DFT results

Task: estimate the r2SCAN meta-GGA result for MnNi12Sb3 (P4/mmm).
Answer: maximum ρλ over the transport axes 28.4 ×10⁻¹⁶ Ω m² and transport spin polarization P_t 51 %

Q: What does r2SCAN meta-GGA give for FeCo2Rh9 (No. 123)?
A: The maximum ρλ over the transport axes is 8.02 ×10⁻¹⁶ Ω m² and the transport spin polarization P_t is 25 %.

Q: What does r2SCAN meta-GGA give for Ni2CoGe (No. 139)?
A: The maximum ρλ over the transport axes is 16.0 ×10⁻¹⁶ Ω m² and the transport spin polarization P_t is 46 %.

Task: estimate the r2SCAN meta-GGA result for LiEuCo4P4 (No. 123).
Answer: maximum ρλ over the transport axes 19.9 ×10⁻¹⁶ Ω m² and transport spin polarization P_t -9 %

Q: What does r2SCAN meta-GGA give for VNi14Sn (No. 123)?
A: The maximum ρλ over the transport axes is 18.0 ×10⁻¹⁶ Ω m² and the transport spin polarization P_t is 28 %.

Q: What does r2SCAN meta-GGA give for TaRuB (No. 55)?
A: The maximum ρλ over the transport axes is 55.2 ×10⁻¹⁶ Ω m².

Q: What does r2SCAN meta-GGA give for La4YCu5 (No. 123)?
A: The maximum ρλ over the transport axes is 16.6 ×10⁻¹⁶ Ω m².

Task: estimate the r2SCAN meta-GGA result for CrMnP (Pnma).
Answer: maximum ρλ over the transport axes 84.5 ×10⁻¹⁶ Ω m²

Task: estimate the r2SCAN meta-GGA result for Sr8Pd5Pt (No. 82).
Answer: maximum ρλ over the transport axes 34.3 ×10⁻¹⁶ Ω m²

Q: What does r2SCAN meta-GGA give for Hf5ZrCo6 (No. 71)?
A: The maximum ρλ over the transport axes is 15.5 ×10⁻¹⁶ Ω m² and the transport spin polarization P_t is 53 %.

Q: What does r2SCAN meta-GGA give for WFeP (No. 11)?
A: The maximum ρλ over the transport axes is 34.5 ×10⁻¹⁶ Ω m² and the transport spin polarization P_t is 1 %.

Task: estimate the r2SCAN meta-GGA result for Li4Ca5Pt4 (I4/m).
Answer: maximum ρλ over the transport axes 31.7 ×10⁻¹⁶ Ω m²

Q: What does r2SCAN meta-GGA give for YCuIn (No. 189)?
A: The maximum ρλ over the transport axes is 41.2 ×10⁻¹⁶ Ω m².

Q: What does r2SCAN meta-GGA give for Ca3PtAl3Ge2 (No. 189)?
A: The maximum ρλ over the transport axes is 31.4 ×10⁻¹⁶ Ω m².

Task: estimate the r2SCAN meta-GGA result for Y2Pt8P (No. 38).
Answer: maximum ρλ over the transport axes 24.3 ×10⁻¹⁶ Ω m²

Task: estimate the r2SCAN meta-GGA result for Y2V4Fe3C3 (No. 15).
Answer: maximum ρλ over the transport axes 36.0 ×10⁻¹⁶ Ω m² and transport spin polarization P_t 28 %

Q: What does r2SCAN meta-GGA give for Mg8RuCu2 (No. 71)?
A: The maximum ρλ over the transport axes is 32.6 ×10⁻¹⁶ Ω m².

Task: estimate the r2SCAN meta-GGA result for Mn5NiRh4 (P4/mmm).
Answer: maximum ρλ over the transport axes 14.9 ×10⁻¹⁶ Ω m² and transport spin polarization P_t 39 %

Q: What does r2SCAN meta-GGA give for Ni6InSb (No. 25)?
A: The maximum ρλ over the transport axes is 15.4 ×10⁻¹⁶ Ω m².

Q: What does r2SCAN meta-GGA give for Sr2Ag3In4Ge (No. 115)?
A: The maximum ρλ over the transport axes is 31.5 ×10⁻¹⁶ Ω m².

Task: estimate the r2SCAN meta-GGA result for Ba3Mg2Zn3 (No. 63).
Answer: maximum ρλ over the transport axes 46.3 ×10⁻¹⁶ Ω m² and transport spin polarization P_t 4 %

Q: What does r2SCAN meta-GGA give for Ba3Pd2Pt7 (No. 166)?
A: The maximum ρλ over the transport axes is 92.3 ×10⁻¹⁶ Ω m².

Q: What does r2SCAN meta-GGA give for Ag3PtF8 (No. 21)?
A: The maximum ρλ over the transport axes is 505 ×10⁻¹⁶ Ω m² and the transport spin polarization P_t is -86 %.

Task: estimate the r2SCAN meta-GGA result for ScZrCu2 (No. 123).
Answer: maximum ρλ over the transport axes 22.6 ×10⁻¹⁶ Ω m²

Q: What does r2SCAN meta-GGA give for ordered Hf0.5Ti0.5Rh (No. 123)?
A: The maximum ρλ over the transport axes is 11.1 ×10⁻¹⁶ Ω m².

Q: What does r2SCAN meta-GGA give for Zr6NiZn5 (Immm)?
A: The maximum ρλ over the transport axes is 50.4 ×10⁻¹⁶ Ω m² and the transport spin polarization P_t is -4 %.

Q: What does r2SCAN meta-GGA give for NiPdAs (P4/nmm)?
A: The maximum ρλ over the transport axes is 10.8 ×10⁻¹⁶ Ω m².

Task: estimate the r2SCAN meta-GGA result for CaRh5Sb2 (No. 71).
Answer: maximum ρλ over the transport axes 16.5 ×10⁻¹⁶ Ω m²

Task: estimate the r2SCAN meta-GGA result for K3YOs2O9 (No. 164).
Answer: maximum ρλ over the transport axes 167 ×10⁻¹⁶ Ω m²

Q: What does r2SCAN meta-GGA give for Li2Sr3In (No. 164)?
A: The maximum ρλ over the transport axes is 39.1 ×10⁻¹⁶ Ω m².

Q: What does r2SCAN meta-GGA give for Ta5Fe4P4 (No. 87)?
A: The maximum ρλ over the transport axes is 32.7 ×10⁻¹⁶ Ω m².

Q: What does r2SCAN meta-GGA give for Ta5Ga2Sb (No. 69)?
A: The maximum ρλ over the transport axes is 25.9 ×10⁻¹⁶ Ω m².